DFT results

ScTiB4 (space group P6/mmm)
functional: r²SCAN
G: 239 GPa
Young's modulus of elasticity: 530 GPa

DyCuIn (space group P-62m)
functional: r²SCAN
G: 48 GPa
Young's modulus of elasticity: 121 GPa

ScZr2TaO8 (space group P-1)
functional: r²SCAN
G: 113 GPa
Young's modulus of elasticity: 290 GPa

Li4MgZr15N20 (space group Pm)
functional: r²SCAN
G: 155 GPa
Young's modulus of elasticity: 376 GPa

SiS2 (silicon disulfide) (space group I-43m)
functional: r²SCAN
G: 15 GPa
Young's modulus of elasticity: 36 GPa

Al2(CN2)3 (space group R-3c)
functional: r²SCAN
G: 58 GPa
Young's modulus of elasticity: 149 GPa

Sc7Ti4N12 (space group P-1)
functional: r²SCAN
G: 157 GPa
Young's modulus of elasticity: 376 GPa

ScGaNb2O8 (space group Cm)
functional: r²SCAN
G: 58 GPa
Young's modulus of elasticity: 156 GPa

Co3Be4B2 (space group P-62m)
functional: r²SCAN
G: 138 GPa
Young's modulus of elasticity: 340 GPa

Mo3C2 (space group Pnnm)
functional: r²SCAN
G: 175 GPa
Young's modulus of elasticity: 442 GPa

BeSiP2 (space group P-4m2)
functional: r²SCAN
G: 77 GPa
Young's modulus of elasticity: 185 GPa

Ca3GaO (space group Pm-3m)
functional: r²SCAN
G: 43 GPa
Young's modulus of elasticity: 103 GPa

CsLi2Tl2ScF8 (space group P-3m1)
functional: r²SCAN
G: 15 GPa
Young's modulus of elasticity: 41 GPa

ZrTe2S (space group P2_1/m)
functional: r²SCAN+D4
G: 13 GPa
Young's modulus of elasticity: 33 GPa

Ba2YbAl2O6 (space group R-3m)
functional: r²SCAN
G: 57 GPa
Young's modulus of elasticity: 144 GPa

CaAu2Si2 (space group I4/mmm)
functional: r²SCAN+rVV10
G: 43 GPa
Young's modulus of elasticity: 113 GPa

CsAgCuVTe4 (space group Pna2_1)
functional: r²SCAN+rVV10
G: 10 GPa
Young's modulus of elasticity: 25 GPa

Pb6TiO8 (space group P2_1)
functional: r²SCAN
G: 10 GPa
Young's modulus of elasticity: 25 GPa

SmLu3O6 (space group Ia-3)
functional: r²SCAN
G: 70 GPa
Young's modulus of elasticity: 183 GPa

PbSeO3 (lead selenite) (space group R3m)
functional: r²SCAN+rVV10
G: 24 GPa
Young's modulus of elasticity: 58 GPa

Lu4ScRu3 (space group P4/mmm)
functional: r²SCAN
G: 44 GPa
Young's modulus of elasticity: 113 GPa

Rb4Re2O9 (space group P1)
functional: r²SCAN
G: 9 GPa
Young's modulus of elasticity: 24 GPa

Ag4CdSi2Te7 (space group C2)
functional: r²SCAN
G: 15 GPa
Young's modulus of elasticity: 40 GPa

Al2BiSb (space group I-42d)
functional: r²SCAN+rVV10
G: 29 GPa
Young's modulus of elasticity: 74 GPa

TaV2O4F2 (space group P42/mnm)
functional: r²SCAN
G: 77 GPa
Young's modulus of elasticity: 202 GPa

Li2Sr2Ca2Ge2Te4Se3 (space group R-3m)
functional: r²SCAN+rVV10
G: 29 GPa
Young's modulus of elasticity: 71 GPa

KGeNbO5 (space group Pna2_1)
functional: r²SCAN+rVV10
G: 41 GPa
Young's modulus of elasticity: 102 GPa

zircon-type scandium arsenate (space group I4_1/amd)
functional: r²SCAN
G: 77 GPa
Young's modulus of elasticity: 199 GPa

Hf2O(SO4)3 (space group R-3c)
functional: r²SCAN
G: 35 GPa
Young's modulus of elasticity: 92 GPa

MoO3 (molybdenum trioxide) (space group P2_1)
functional: r²SCAN
G: 42.2 GPa
Young's modulus of elasticity: 88.9 GPa

AgGaSeS (space group Cc)
functional: r²SCAN
G: 19 GPa
Young's modulus of elasticity: 51 GPa

Ag2InAlTe4 (space group I-4)
functional: r²SCAN+rVV10
G: 15 GPa
Young's modulus of elasticity: 41 GPa